DFT results

Task: estimate the ωB97M-V/SMD//B3LYP-D4 result for the second intermediate in the aqueous cleavage of the Si-Si bond of SiH(OSiH3)(SiH3)-SiH3 (a cluster model of silicon's native oxide) by water (3 further explicit waters, in pure water, associative path; at this point: adduct).
Answer: WBI(Si–Si_leaving) 0.94, IAO partial charge of the central Si 0.71 e and IAO-derived partial atomic charge on the Si being displaced 0.31 e

Q: What does ωB97M-V/SMD//B3LYP-D4 give for the intermediate in the aqueous cleavage of the Si-Si bond of Si(AsH2)(SiH3)(OH)-SiH3 (a cluster model of silicon with arsenic) by HF (3 further explicit waters, etchant at 1 mol/L, associative path; at this point: adduct)?
A: The WBI(Si–Si_leaving) is 0.93, the IAO partial charge of the central Si is 0.87 e, the IAO-derived partial atomic charge on the Si being displaced is 0.32 e and the Wiberg bond order of the new Si–F bond is 0.39.

Task: estimate the ωB97M-V/SMD//B3LYP-D4 result for the intermediate in the aqueous cleavage of the Si-Si bond of SiHF-Si on an edge of a ten-atom cage cut from silicon and capped with H, as on a (100) face (a cluster model of silicon) by HF2⁻ (3 further explicit waters, etchant at 1 mol/L, associative path; at this point: adduct).
Answer: WBI(Si–Si_leaving) 0.94, IAO partial charge of the central Si 0.84 e and IAO-derived partial atomic charge on the Si being displaced 0.00 e

Task: estimate the ωB97M-V/SMD//B3LYP-D4 result for the first transition state in the aqueous oxidation of the Si-Si bond of SiH2-SiH2 in the ring SiH2(SiH2)4 (a cluster model of amorphous silicon) by HO2⁻ (3 further explicit waters, etchant at 1 mol/L, multistep oxidation; at this point: Si-O forms).
Answer: WBI(Si–Si_leaving) 0.99, IAO partial charge of the central Si 0.29 e, IAO-derived partial atomic charge on the Si being displaced 0.22 e and Wiberg bond index of the forming Si–O bond 0.14